Computed values

formula, symmetry, system, method, remark, result, measured
NiPSe, "Pmn2_1, #31", -, HISS, -, calculated band gap 0.0 eV, -
Sr2AuCoSi2, "P-4m2, #115", -, HSE, not the ground state, net moment 0.3 μB per atom, -
HfTiZr2S6Se2, "Cm, #8", -, HSE06+D3, -, volume 23 Å³ per atom, -
In2CH2, "P-3m1, #164", -, r2SCAN0, -, calculated band gap 2.7 eV, -
ordered Sc0.5Ga0.5N, "R3m, #160", -, HSE, -, calculated smallest direct gap 3.321 eV, -
Cs2RbMg3H9, "R-3m, #166", -, LDA, -, volume 15 Å³ per atom, -
Pd2P4SO11, "P2, #3", -, GGA-PBEsol, -, volume 15 Å³ per atom, -
BaHfAs2O8, "C2/m, #12", -, HSE, -, calculated band gap 6.1 eV, -
LaY2C3O9F3, Amm2, -, r2SCANh, "doubtful: the step to a band edge, which was taken from another method's bands, may not hold here", calculated band gap 6.4 eV, -
B1 AlN, -, P = 10 GPa, LDA, -, calculated band gap 4.9 eV, "AlN (wurtzite, P63mc) at ambient pressure: band gap 6.23 eV"
V3S3SeTe2, "Cm, #8", -, GGA-PBEsol, -, net moment 0.3 μB per atom, -
TaRhAuMn, I-4m2, -, GGA-PBEsol, -, energy of formation -0.2 eV per atom, -